Calculated properties

compound; space group; case; theory; remark; result
non-crystalline In–Ga–Zn oxide with [In]:[Ga]:[Zn] = 1:1:4; -; "O atom (of a hydroxyl; neighbours Ga at 1.94 Å (which has 4 O), Zn at 2.06 Å (4 O), In at 2.57 Å (6 O); H at 0.970 Å; 0.97 Å from the defect) at interstitial H (charge -1; as a hydroxyl; nearest metals Ga at 2.5 Å, Zn at 2.7 Å, In at 2.8 Å, Ga at 3.4 Å and Zn at 3.6 Å)"; r²SCAN; "not checked against measurements; a learned potential made the glass; metals trap two of the electrons, and in HSE06 such forms are almost never as stable as charge +1; includes a lasting rearrangement of the glass; without the cell's charged background, about 0.2 eV higher per unit of positive charge; with the core hole its sign may differ"; "initial-state O 1s binding energy relative to the average for oxygen in the defect-free film 1.39 eV; change in the atom's initial-state O 1s binding energy on introducing the defect 1.84 eV"
clean W(110); -; "reaction Ru(tmm)(CO)3 → Ru(tmm)(CO)2* + CO* (Ru(tmm)(CO)3 = tricarbonyl(trimethylenemethane)ruthenium) at a full inhibitor layer of butylphosphonic acid (bound by BuPO3H2 → PC4H10O3* + ½ H2; 5.4 per nm²), 1.48 nm² cell, gas at 10 Pa"; transition-state theory on r²SCAN+rVV10; "not checked against measurements; from a constrained structure, not a true saddle; the final products' energy is unknown; the inhibitors move aside, over an unknown barrier; with estimated vibrations"; "log10 of net reaction events per site per second at 150 °C, disregarding competing reactions -94.4; log10 of net reaction events per site per second at 250 °C, disregarding competing reactions -77.0; log10 of net reaction events per site per second at 350 °C, disregarding competing reactions -65.1"
ZnInGaO₄; R3m; Sb-on-In substitution, ordered model, charge +2, no free-carrier scattering, 1e20 defects/cm³, 300 K, relaxation-time approximation; PBEsol (partly with r²SCAN force constants) + T-matrix and Boltzmann transport; "the same calculation in r2SCAN missed its lab check on dopants that give free carriers; the defect's scattering is probably a little low; the real, disordered material conducts heat much less well"; "frequency at which the cumulative κ_L reaches 50% of its total 1.6 THz; phonon mean free path at 50% cumulative thermal conductivity 220 nm"
OH-terminated amorphous Al₂O₃ (7.2 OH nm⁻²); -; "Mo(CO)6 adsorbed on a full inhibitor layer of methanesulfonic acid (bound by MeSO3H + OH* → CH3SO3* + H2O; 3.6 per nm²), 1.11 nm² cell, gas at 10 Pa"; transition-state theory on HSE06-D3(BJ)//r²SCAN+rVV10; "not checked against measurements; one patch of a glass that a learned potential made; the slab has a lower form; with estimated vibrations"; log10(equilibrium coverage) of the molecularly adsorbed species at 250 °C, as a fraction of sites and with reactions neglected -8.1
wurtzite ZnO; -; Sb-on-Zn substitution, charge +3, no free-carrier scattering, 1e20 defects/cm³; r²SCAN + T-matrix and Boltzmann transport; "this method missed its lab check on dopants that give free carriers; the change in the bonds probably reaches beyond the atoms calculated; the longest shear waves are probably too slow"; "average inverse relaxation time for phonon-defect scattering at 0.5 THz (mass term only) 0.0095 ns⁻¹; average inverse relaxation time for phonon-defect scattering at 1 THz (mass term only) 0.16 ns⁻¹"
the aqueous reaction H2O + Ti(OH)3(OHf(OH)3) → Hf(OH)4 + Ti(OH)4; -; undissociated molecules at 1 mol/L in pure water, no explicit solvent; ωB97M-V/SMD//B3LYP-D4; checked against only a few measurements; "change in Gibbs energy on reaction at 25 °C 13.5 kJ/mol; E_el(products) − E_el(reactants) 45.4 kJ/mol"
non-crystalline In–Ga–Zn oxide with [In]:[Ga]:[Zn] = 2:2:1; -; "In atom (bonded to 5 O; 3.38 Å from the defect) at interstitial H (charge +1; as a hydroxyl; nearest metals Ga at 2.2 Å, Ga at 2.5 Å, Ga at 2.7 Å, In at 2.8 Å and Ga at 3.3 Å)"; HSE06 on r²SCAN geometries; "such values missed their lab check, which had only other elements; a learned potential made the glass"; nuclear quadrupole interaction constant C_Q(¹¹⁵In) -411 MHz
rutile cell of 8 TiO₂ formula units with 2 Ti replaced with Ga and 1 O atom removed; -; lowest arrangement found, (110) film clamped to the lattice of RuO2, space group P1; GGA-PBEsol; "not checked against measurements; for one orientation of the dopants"; calculated E_gap 2.0 eV
gaseous Sn(vinyl)4⁺; -; doublet, cation of: tetravinyltin; ωB97X-D3(BJ); -; "Sn partial atomic charge (Hirshfeld) 0.60 e; least positive Hirshfeld charge on one vinyl ligand 0.00 e; most positive Hirshfeld charge on one vinyl ligand 0.22 e; Hirshfeld spin population on the Sn atom 0.09; lowest Hirshfeld spin population on one vinyl ligand 0.00; highest Hirshfeld spin population on one vinyl ligand 0.53"
(0001) face of beta-Si₃N₄ bearing 6.0 NH₂ and 6.0 NH species per square nanometre; -; "O atom (in C6H15O3Si; bonded to C and Si; accepting an H bond from N; one of 3 alike) of the adsorbed product of the step N-H* + Si(OEt)4 → N-Si(OEt)3* + EtOH, coverage 0.67 per nm²"; PBEsol ΔSCF on r²SCAN+rVV10 geometries; "not checked against measurements; the product may have lower forms"; O 1s core-level shift relative to O bonded to C and Si in gas-phase TEOS -1.25 eV
vapor-phase elimination of atomic H from GeH₃Cl to give GeH₂Cl; -; -; PBE0-D3(BJ)//ωB97X-D3(BJ); not checked against measurements; bond dissociation energy (BDE) at 0 K 3.37 eV
uncovered, distorted (100) face of TaN in its cubic phase; -; "C atom (in C5H7O; bonded to H and 2 C) of reacted acetylacetone (enol) (split into C5H7O (on Ta) and OH (on Ta)), coverage 0.65 per nm²"; PBEsol ΔSCF on r²SCAN+rVV10 geometries; "not checked against measurements; the thin slab distorts; the surface is metastable, as it has a lower form; the slab is probably too thin, so it may be 0.4 eV off; other products may be lower"; core-level C 1s binding-energy shift (relative to C bonded to H and 2 C in gaseous Hacac, after adding the adsorbate-free surface's work function) -2.77 eV
polar orthorhombic (Pca21) HfO₂ with Sr on 6.25% of the cation sites and compensating vacancies on 3.12% of the O sites; -; (001) film at +2% biaxial strain, one quasi-random Hf30Sr2O62 cell; r²SCAN+rVV10; not checked against measurements; "mean static dielectric constant at fixed strain 23.7; static dielectric constant perpendicular to the film plane at constant strain 24.7; mean electronic dielectric constant 4.60; long-axis (a) static dielectric constant, strain-clamped 21.4; ε_b at fixed strain (static) 25.1; ε_c at fixed strain (static, polar axis) 24.7"
F on O's site in amorphous Ga-Zn oxide (Ga:Zn = 1:2); -; at an O site originally bonded to Ga at 1.82 Å, Zn at 1.92 Å, Zn at 1.99 Å; DD-PBE0; "a learned potential made the glass; not checked against measurements; one site in one model; includes a lasting rearrangement of the glass"; trap depth E_c − E_t (1+/1-) -0.17 eV
zinc-blende CdS; F-43m; H on S's site; r²SCAN with HSE06 band edges + a hydrogenic model with r²SCAN's band mass; this method missed its lab check; "trap level E_t − E_v (1+/0) 2.08 eV; trap depth E_c − E_t (1+/0) 0.03 eV"
B2 LuPd; -; -; GGA-PBEsol; not checked against measurements; "ballistic-limit conductance per cross-sectional area, current crossing the (001) plane 0.807 ×10¹⁵ S/m²; ballistic-limit conductance per cross-sectional area, current crossing the (110) plane 0.908 ×10¹⁵ S/m²; ballistic-limit conductance per cross-sectional area, current crossing the (111) plane 0.950 ×10¹⁵ S/m²; orientation-averaged ballistic conductance per unit area 0.903 ×10¹⁵ S/m²"
surface reaction CH₂C(O)CHC(CH₂)O_ads → CH₂C(CH)O_ads + CH₂CO_ads over Ru(101̄5); -; -; RPBE//rev-vdW-DF2; -; activation energy (E_a) relative to the adsorbed reactant state 1.16 eV
the gas-phase dissociative electron attachment e⁻ + VOBr3 → VBr3 + O⁻; -; -; PBE0-D3(BJ)//ωB97X-D3(BJ); "not checked against measurements; the double hybrid and the other functionals disagree"; 0 K thermochemical limit for the reaction 3.89 eV
Cl at the Σ13 (431)[-111] symmetric tilt grain boundary in bcc Mo; -; one solute atom per 1.01 nm²; RPBE; the same calculation in r2SCAN missed its lab check; solute segregation energy to the lowest-energy site from a substitutional site in bulk Mo (negative if bound) -1.40 eV
[CrO₂(OH)₂] dissolved in water; -; tetrahedral, singlet; ωB97M-V/SMD//B3LYP-D4 with no outer waters; -; "minimum Wiberg index of the Cr=O bonds 1.78; highest Wiberg bond index between chromium and an oxo oxygen 1.80; Cr–hydroxido Wiberg BO 0.86"
chain-C6 adsorbed on Si-terminated C54-TiSi2(111); -; chain-C6: a chain of bare carbon atoms; RPBE//rev-vdW-DF2; "the same calculation in rev-vdW-DF2 missed its lab check; the surface itself rearranges"; formation energy with CH₄(g) and H₂(g) as reference states 11.86 eV
GaAs; F4̄3m; Fe_Ga at the Ga core of the 90° Shockley partial dislocation, Burgers vector 1/6⟨112⟩, line along ⟨110⟩, glide plane (111), core structure: glide set, with the double-period reconstruction, one defect per 16.0 Å of line; r²SCAN; -; "nearest-neighbor distance of Fe in bulk, q = -1 2.42 Å; Lowdin charge of Fe, bulk defect in charge state -1 0.96 e; Hirshfeld μ(Fe), bulk site, charge state -1 3.33 μB"
polar orthorhombic (Pca21) ZrO₂ with Y on 6.25% of the cation sites and compensating vacancies on 1.56% of the O sites; -; (111) film at -1% biaxial strain, one quasi-random Zr30Y2O63 cell, lowest unconstrained path found for polarization reversal in 32 formula units; GGA-PBEsol; not checked against measurements; switching barrier E_b 27.4 meV per formula unit
C₂H₂* → 2 CH* on B-precovered Rh(111) (23.8 B/nm²); -; 1.01 nm² cell; harmonic transition-state theory on optB88-vdW//rev-vdW-DF2; "the same calculation in rev-vdW-DF2 missed its lab check on clean surfaces' barriers; the layer has a lower arrangement that the search missed; the surface itself rearranges; counts from the reactant's rearranged layer; the top may be too high, as its layer is in a higher form than the reactant's"; log10 of the reactive sticking coefficient at 300 °C 0.0